Computed values

Task: estimate the r2SCAN+rVV10 result for CeF6Hg3Se2 in C2/m.
Answer: crystal density 7.76 g/cc

Q: What does r2SCAN meta-GGA give for AgIn5La6 in Cmmm (remark: elastically unstable)?
A: The crystal density is 6.83 g/cc.

Q: What does r2SCAN meta-GGA give for MgO12Te3W in P2?
A: The crystal density is 5.63 g/cc.

Q: What does r2SCAN+rVV10 give for copper strontium tin selenide (SrCu2SnSe4) in I222?
A: The crystal density is 5.41 g/cc.

Q: What does r2SCAN+rVV10 give for BiLa3Se6 in Cmc2_1?
A: The crystal density is 5.98 g/cc.

Task: estimate the r2SCAN+U result for B3O9Sr3V in R-3.
Answer: crystal density 4.32 g/cc

Q: What does r2SCAN+U+rVV10 give for Cl6Fe2Tl in C2?
A: The crystal density is 3.28 g/cc.

Task: estimate the r2SCAN meta-GGA result for CuLaS3Sn in Pnma.
Answer: crystal density 5.19 g/cc

Q: What does r2SCAN meta-GGA give for Ta6CN in P-31c?
A: The crystal density is 15.5 g/cc.

Task: estimate the r2SCAN meta-GGA result for AgLa2Pt4Sb3 in P-4m2.
Answer: crystal density 11.4 g/cc

Task: estimate the r2SCAN meta-GGA result for CaRuBO5 in C2/c.
Answer: crystal density 4.64 g/cc

Q: What does r2SCAN+U give for orthorhombic perovskite thulium nickelate?
A: The crystal density is 8.90 g/cc.

Task: estimate the r2SCAN meta-GGA result for TaAsO4 in Pnna.
Answer: crystal density 6.65 g/cc

Task: estimate the r2SCAN meta-GGA result for Mg2PtZn6 in C2/m (remark: elastically unstable).
Answer: crystal density 7.40 g/cc

Q: What does r2SCAN meta-GGA give for La4IrO7 in C2/m?
A: The crystal density is 7.66 g/cc.

Task: estimate the r2SCAN+U result for BiCoSnO5 in C2/c.
Answer: crystal density 7.26 g/cc

Q: What does r2SCAN meta-GGA give for Co3La2Si in R-3m?
A: The crystal density is 8.06 g/cc.

Q: What does r2SCAN meta-GGA give for perovskite-type BEuRh3?
A: The crystal density is 10.4 g/cc.

Task: estimate the r2SCAN+U result for FMoO4P in C2/m.
Answer: crystal density 3.80 g/cc

Task: estimate the r2SCAN meta-GGA result for Fe3Ni2 in P4/mmm.
Answer: crystal density 8.36 g/cc

Q: What does r2SCAN meta-GGA give for Sc2FeAl3 in R-3m?
A: The crystal density is 3.66 g/cc.

Task: estimate the r2SCAN meta-GGA result for CrCu3O16P4 in Pm.
Answer: crystal density 3.62 g/cc

Task: estimate the r2SCAN+rVV10 result for C6H14Mo2N2O8S4Zn in P2_1.
Answer: crystal density 2.53 g/cc

Task: estimate the r2SCAN+rVV10 result for FSbSe in P3m1.
Answer: crystal density 5.75 g/cc